Simulation summary

Tl₃CsBr₄ in Cmmm, No. 65
functional: r²SCAN+rVV10 shifted to the HSE06 gap
static index of refraction (electronic only): 2.02
high-frequency dielectric constant ε_∞: 4.09
index of refraction n for 589 nm light: 2.11
zero-frequency electronic birefringence Δn(0): 0.006
589 nm birefringence: 0.007
Abbe number (ν_d): 15

Li2TlGaSe4 in I-4
functional: r²SCAN+rVV10 shifted to the HSE06 gap
static index of refraction (electronic only): 2.51
high-frequency dielectric constant ε_∞: 6.32
index of refraction n for 589 nm light: 2.88
zero-frequency electronic birefringence Δn(0): 0.009
589 nm birefringence: 0.023
direct absorption edge (α = 1 μm⁻¹): 2.24 eV